RPBE//rev-vdW-DF2 gives CH4 on CH3-precovered Mo(110) (7.1 CH3/nm²) (supercell area of 1.12 nm²) (remark: the same calculation in rev-vdW-DF2 missed its lab check on clean surfaces) an adsorption energy (negative if bound) of 0.29 eV and a change in adsorption energy from the clean surface (positive if weaker) of 0.20 eV.

transition-state theory on optB88-vdW//r²SCAN+rVV10 predicts that the reaction [C2H5O]* + HfI4 → I* + [C2H5O]HfI3 at a full inhibitor layer of ethanol (bound by EtOH → C2H5O* + ½ H2; 5.7 per nm²) on clean (0001) facet of Ru (lateral cell area 1.57 nm², under 10 Pa of gas) (remark: not checked against measurements; a lower path may exist; from a constrained structure, not a true saddle; the separated products may be too high; the top may be a constrained point on the way into the layer; with estimated vibrations) has a log10 of the net rate per site in s⁻¹, ignoring competing reactions (150 °C) of -7.5, a log10 of the net rate per site in s⁻¹, ignoring competing reactions (250 °C) of -6.3 and a log10 of the net rate per site in s⁻¹, ignoring competing reactions (350 °C) of -5.4.

r²SCAN+rVV10//rev-vdW-DF2 gives the (100) surface of AlCu (C2/m) (outer planes as cut: Cu/Cu/Al/Al at depths of 0.0/0.2/1.0/1.3 Å, axes: 12.1 × 4.1 × 6.9 Å) (remark: not checked against measurements) a work function of 4.23 eV.

rev-vdW-DF2 predicts that the reaction Ta(CH3)(NH)Cl2* → Ta(CH3)NCl2* + H* on N-terminated ε-TaN(10-11) (remark: this method missed its lab check; the barrier may be far too high, as the path may not begin at the reactant's lowest pose) has an activation barrier from the adsorbed reactant of 1.00 eV.